Crystal  Space group  Functional  Result
KNbI3Cl3  R3m  r2SCAN+rVV10 shifted to the HSE06 gap  RI at 589 nm (polarization ⊥ c) 1.53; refractive index for 589 nm light polarised parallel to the c-axis 2.79
orthorhombic RbMgMoF6 (rubidium magnesium molybdenum fluoride)  Imma  r2SCAN+U shifted to the HSE06 gap  n_a(589 nm) 1.49; index of refraction for b-polarized light (589 nm) 1.48; refractive index for 589 nm light polarised parallel to the c-axis 1.48
rhombohedral Cu3ScTe3 (copper scandium telluride)  R-3  r2SCAN shifted to the HSE06 gap  RI at 589 nm (polarization ⊥ c) 4.24; refractive index for 589 nm light polarised parallel to the c-axis 4.26
monoclinic KCdTiCl6 (potassium cadmium titanium chloride)  C2/c  r2SCAN+U+rVV10 shifted to the HSE06 gap  589 nm refractive index for polarization 19° off the c-axis 1.76; refractive index at 589 nm in a direction 33° from the a axis 1.79; RI at 589 nm (vibration direction 27° from b) 1.80